1. Al4CuIr3La2 (No. 21): r2SCAN+SOC density of electronic states g(E) within roughly 0.4 eV on either side of the Fermi level 0.635 states/eV per atom
2. Ba2Se3 (I41md), (110) surface, 12.8 Å film: HSE06 electron affinity χ 3.14 eV
3. Ca3Li4N6Si2 (No. 12), neutral missing N atom (4-fold site), 30-atom cell, from the pure elements: r2SCAN+D3(BJ) (remark: doubtful: it includes the strain energy of another functional's geometry) energy of formation 4.80 eV
4. LuCuO2 (R-3m), Hf substituting for Lu, 1 in 7: PET-OMat-S (machine-learned potential) ΔE_sub 0.80 eV
5. Pd2Ni6N, (111) film, about 8 Å thick (on the ordered crystal's own axes), with Cu for the outermost Ni: rVV10 density of electronic states g(E) within roughly 0.2 eV on either side of the Fermi level 1.026 states/eV per atom, spin polarization near the Fermi level -21.39 %, largest atomic spin magnetic moment 0.221 μB
6. IrO6Sr4 (No. 167), Ir-site Cd, 1 in 4: r2SCAN+rVV10 theoretical maximum gap around the Fermi energy 2.568 eV, theoretical energy separation between the highest filled and lowest empty states 0.000 eV
7. Lu2Si2O7 (C2/m), Cu substituting for Si, 1 in 6: r²SCAN net μ_spin per cell 3 μB, largest atomic spin magnetic moment 1.127 μB
8. Au7Ge2K4 (No. 166), Ge-site Si, 1 in 4: N12 (remark: doubtful: it includes the strain energy of another functional's geometry) ΔE_sub -0.12 eV